amorphous InGaZnO_x (In/Ga/Zn molar ratio 3/2/1), Ga atom (bonded to 5 O; 3.84 Å from the defect) at interstitial H (charge -1; as H on metal; nearest metals In at 1.8 Å, Ga at 2.0 Å, Zn at 2.0 Å, Ga at 2.8 Å and Ga at 3.1 Å) by HSE06 on r2SCAN geometries (remark: such values missed their lab check; a learned potential made the glass; usually not the lowest form at this charge) => C_Q(⁷¹Ga) 23.7 MHz
amorphous In-Ga-Zn oxide (In:Ga:Zn = 1:4:1), Ga atom (bonded to 4 O; 2.55 Å from the defect) at interstitial H (charge -1; as a hydroxyl; nearest metals Ga at 2.5 Å, Ga at 2.5 Å, Ga at 2.7 Å, Ga at 2.9 Å and Zn at 2.9 Å) by r²SCAN (remark: such values missed their lab check; a learned potential made the glass; metals trap two of the electrons, and in HSE06 such forms are almost never as stable as charge +1; includes a lasting rearrangement of the glass) => C_Q(⁷¹Ga) 18.8 MHz, EFG tensor asymmetry 0.59
a-GaZnO (Ga:Zn = 2:1), Ga atom (bonded to 5 O at 1.88 to 2.03 Å), sample 3, generated by quenching, no defect introduced by r2SCAN with semicore states (remark: such values missed their lab check; a learned potential made the glass; the sign means little, as η is near 1) => C_Q(⁷¹Ga) -14.9 MHz
a-GaZnO (Ga:Zn = 1:5), Ga atom (bonded to 4 O; 3.84 Å from the defect) at an O vacancy holding one H (charge -1; as H on metal; the missing O was bonded to 2 Ga and 1 Zn; nearest metals Ga at 1.4 Å, Ga at 1.6 Å, Zn at 1.7 Å, Zn at 3.2 Å and Zn at 3.3 Å) by HSE06 on r2SCAN geometries (remark: such values missed their lab check; a learned potential made the glass; it may ionize in a larger cell; metals trap two of the electrons, and in HSE06 such forms are almost never as stable as charge +1) => C_Q(⁷¹Ga) -23.7 MHz
a-InGaO (In:Ga = 3:1), Ga atom (bonded to 4 O; 2.83 Å from the defect) at an O vacancy holding one H (charge +1; as H on metal; the missing O was bonded to 3 In; nearest metals In at 2.2 Å, In at 2.5 Å, In at 2.6 Å, In at 2.8 Å and Ga at 3.0 Å) by HSE06 on r2SCAN geometries (remark: such values missed their lab check; a learned potential made the glass) => C_Q(⁷¹Ga) -8.2 MHz
a-InGaO (In:Ga = 1:1), Ga atom (with a share of the trapped electrons; neighbours O at 1.89 and 2.03 Å; H at 1.70 Å; nearest metal In at 2.64 Å; 1.53 Å from the defect) at an O vacancy holding one H (charge -1; as H on metal; the missing O was bonded to 3 In and 1 Ga; nearest metals Ga at 1.5 Å, In at 2.4 Å, In at 2.4 Å, In at 2.5 Å and Ga at 3.6 Å) by r²SCAN (remark: such values missed their lab check; a learned potential made the glass; it may ionize in a larger cell; metals trap two of the electrons, and in HSE06 such forms are almost never as stable as charge +1; the sign means little, as η is near 1) => C_Q(⁷¹Ga) 16.0 MHz, EFG tensor asymmetry 0.98
a-GaZnO (Ga:Zn = 5:1), Ga atom (bonded to 5 O; 2.05 Å from the defect) at an O vacancy (charge 0; the missing O was bonded to 3 Ga and 1 Zn; nearest metals Ga at 1.6 Å, Ga at 1.8 Å, Ga at 2.1 Å, Zn at 2.7 Å and Ga at 3.5 Å) by r²SCAN (remark: such values missed their lab check; a learned potential made the glass) => C_Q(⁷¹Ga) -13.6 MHz, EFG tensor asymmetry 0.82
a-GaZnO (Ga:Zn = 1:1), Ga atom (bonded to 4 O; 3.65 Å from the defect) at an O vacancy holding two H (charge 0; as two H on metals; the missing O was bonded to 2 Ga and 1 Zn; nearest metals Ga at 1.7 Å, Ga at 2.9 Å, Ga at 3.1 Å, Zn at 3.6 Å and Ga at 3.7 Å) by r²SCAN (remark: such values missed their lab check; a learned potential made the glass; includes a lasting rearrangement of the glass) => C_Q(⁷¹Ga) -14.4 MHz, EFG tensor asymmetry 0.40
amorphous InGaZnO_x (In/Ga/Zn molar ratio 2/3/1), Ga atom (bonded to 4 O; 3.81 Å from the defect) at an O vacancy holding one H (charge +1; as H on metal; the missing O was bonded to 2 Ga and 1 Zn; nearest metals Ga at 1.7 Å, Zn at 2.2 Å, Ga at 2.2 Å, Zn at 2.8 Å and Ga at 3.2 Å) by r²SCAN (remark: such values missed their lab check; a learned potential made the glass; includes a lasting rearrangement of the glass) => C_Q(⁷¹Ga) 20.7 MHz, EFG tensor asymmetry 0.19
amorphous InGaZnO_x (In/Ga/Zn molar ratio 1/3/2), Ga atom (bonded to 4 O; 3.33 Å from the defect) at an O vacancy holding one H (charge -1; as H on metal; the missing O was bonded to 2 Ga and 1 Zn; nearest metals Ga at 1.5 Å, Ga at 1.7 Å, Zn at 2.3 Å, Ga at 3.2 Å and Ga at 3.3 Å) by HSE06 on r2SCAN geometries (remark: such values missed their lab check; a learned potential made the glass; metals trap two of the electrons, and in HSE06 such forms are almost never as stable as charge +1) => C_Q(⁷¹Ga) -8.0 MHz
amorphous InGaZnO_x (In/Ga/Zn molar ratio 2/1/3), Ga atom (bonded to 4 O; 2.96 Å from the defect) at interstitial H (charge -1; as H on metal; nearest metals Zn at 1.6 Å, Zn at 1.7 Å, Zn at 2.8 Å, Zn at 2.8 Å and Ga at 3.0 Å) by r²SCAN (remark: such values missed their lab check; a learned potential made the glass; usually not the lowest form at this charge) => C_Q(⁷¹Ga) 18.4 MHz, EFG tensor asymmetry 0.53
a-InGaO (In:Ga = 1:2), Ga atom (bonded to 4 O; 2.43 Å from the defect) at an O vacancy holding two H (charge +2; as one H on metal and a hydroxyl; the missing O was bonded to 3 Ga; nearest metals Ga at 2.0 Å, Ga at 2.1 Å, Ga at 2.3 Å, Ga at 2.8 Å and Ga at 3.1 Å) by LAK on r2SCAN geometries (remark: such values missed their lab check; a learned potential made the glass) => C_Q(⁷¹Ga) -22.4 MHz
amorphous InGaZnO_x (In/Ga/Zn molar ratio 1/2/1), Ga atom (bonded to 5 O; 3.92 Å from the defect) at an O vacancy holding one H (charge +1; as H on metal; the missing O was bonded to 1 In and 2 Ga; nearest metals Ga at 1.9 Å, In at 2.1 Å, Ga at 2.4 Å, Zn at 2.8 Å and In at 3.6 Å) by r²SCAN (remark: such values missed their lab check; a learned potential made the glass) => C_Q(⁷¹Ga) 19.8 MHz, EFG tensor asymmetry 0.18
a-InGaO (In:Ga = 2:1), Ga atom (bonded to 5 O; 3.52 Å from the defect) at an O vacancy (charge +2; the missing O was bonded to 3 In and 1 Ga; nearest metals In at 2.3 Å, Ga at 2.4 Å, In at 2.5 Å, In at 3.2 Å and Ga at 3.5 Å) by HSE06 on r2SCAN geometries (remark: such values missed their lab check; a learned potential made the glass) => C_Q(⁷¹Ga) 15.0 MHz
a-Ga2O3, Ga atom (neighbours O at 1.82, 1.85 and 1.87 Å; H at 1.54 Å; nearest metal Ga at 3.08 Å; 1.54 Å from the defect) at an O vacancy holding one H (charge +1; as H on metal; the missing O was bonded to 3 Ga; nearest metals Ga at 1.8 Å, Ga at 2.1 Å, Ga at 2.4 Å, Ga at 3.2 Å and Ga at 3.5 Å) by LAK on r2SCAN geometries (remark: such values missed their lab check; a learned potential made the glass) => C_Q(⁷¹Ga) -22.5 MHz, EFG tensor asymmetry 0.25
amorphous In-Ga-Zn oxide (In:Ga:Zn = 4:1:1), Ga atom (bonded to 4 O; 3.85 Å from the defect) at an O vacancy (charge +2; the missing O was bonded to 2 In and 1 Ga; nearest metals In at 2.5 Å, Ga at 2.6 Å, In at 2.6 Å, In at 3.2 Å and In at 3.5 Å) by LAK on r2SCAN geometries (remark: such values missed their lab check; a learned potential made the glass) => C_Q(⁷¹Ga) 15.3 MHz
amorphous In-Ga-Zn oxide (In:Ga:Zn = 5:1:3), Ga atom (bonded to 4 O; 3.26 Å from the defect) at an O vacancy holding one H (charge +1; as H on metal; the missing O was bonded to 2 In and 2 Zn; nearest metals Zn at 1.9 Å, Zn at 2.0 Å, In at 2.2 Å, In at 2.4 Å and Ga at 3.3 Å) by LAK on r2SCAN geometries (remark: such values missed their lab check; a learned potential made the glass; the sign means little, as η is near 1) => C_Q(⁷¹Ga) 21.4 MHz
a-InGaO (In:Ga = 1:5), Ga atom (bonded to 6 O at 1.86 to 2.29 Å), sample 8, generated by quenching, no defect introduced by r2SCAN with semicore states (remark: such values missed their lab check; a learned potential made the glass) => C_Q(⁷¹Ga) -15.4 MHz
amorphous Ga-Zn oxide (Ga:Zn = 1:2), Ga atom (bonded to 4 O at 1.83 to 1.89 Å) (the lower in coupling of 2 such), defect-free, quenched sample 5 by r2SCAN with semicore states (remark: such values missed their lab check; a learned potential made the glass) => C_Q(⁷¹Ga) -8.1 MHz
reduced-density amorphous InGaZnO4 (ρ = 5.24 g cm⁻³), Ga atom (bonded to 4 O; to 5 O without the defect; 2.27 Å from the defect) at an O vacancy with one H 3.1 Å away (charge -1; as H on metal; the missing O was bonded to 1 In, 2 Ga and 1 Zn; the metals nearest to the vacant site are Zn at 1.6 Å, In at 2.0 Å, Ga at 2.3 Å, In at 3.2 Å and Ga at 3.4 Å) by HSE06 on r2SCAN geometries (remark: such values missed their lab check; a learned potential made the glass; it may ionize in a larger cell; metals trap two of the electrons, and in HSE06 such forms are almost never as stable as charge +1; the sign means little, as η is near 1) => C_Q(⁷¹Ga) 12.3 MHz
amorphous InGaZnO_x (In/Ga/Zn molar ratio 2/1/2), Ga atom (bonded to 4 O; 3.94 Å from the defect) at an O vacancy holding one H (charge +1; as H on metal; the missing O was bonded to 2 In and 1 Zn; nearest metals In at 2.0 Å, Zn at 2.1 Å, In at 2.1 Å, Zn at 2.9 Å and Ga at 3.6 Å) by HSE06 on r2SCAN geometries (remark: such values missed their lab check; a learned potential made the glass) => C_Q(⁷¹Ga) -18.3 MHz
amorphous InGaZnO_x (In/Ga/Zn molar ratio 5/1/6), Ga atom (bonded to 5 O; to 4 O without the defect; 3.44 Å from the defect) at an O vacancy holding one H (charge +1; as H on metal; the missing O was bonded to 4 Zn; nearest metals Zn at 1.9 Å, Zn at 1.9 Å, Zn at 1.9 Å, Zn at 2.2 Å and Ga at 3.4 Å) by LAK on r2SCAN geometries (remark: such values missed their lab check; a learned potential made the glass) => C_Q(⁷¹Ga) -13.5 MHz
amorphous InGaZnO_x (In/Ga/Zn molar ratio 3/1/1), Ga atom (bonded to 5 O; 3.69 Å from the defect) at an O vacancy holding two H (charge 0; as two H on metals; the missing O was bonded to 4 In; nearest metals In at 2.1 Å, In at 2.2 Å, In at 2.4 Å, In at 2.6 Å and In at 3.8 Å) by HSE06 on r2SCAN geometries (remark: such values missed their lab check; a learned potential made the glass; the structure isn't a minimum in HSE06) => C_Q(⁷¹Ga) 11.3 MHz
amorphous InGaZnO_x (In/Ga/Zn molar ratio 1/3/6), Ga atom (bonded to 4 O; 3.92 Å from the defect) at an O vacancy (charge 0; the missing O was bonded to 2 Ga and 2 Zn; nearest metals Ga at 1.5 Å, Zn at 1.6 Å, Zn at 2.3 Å, Ga at 2.7 Å and Ga at 3.5 Å) by HSE06 on r2SCAN geometries (remark: such values missed their lab check; a learned potential made the glass) => C_Q(⁷¹Ga) 20.8 MHz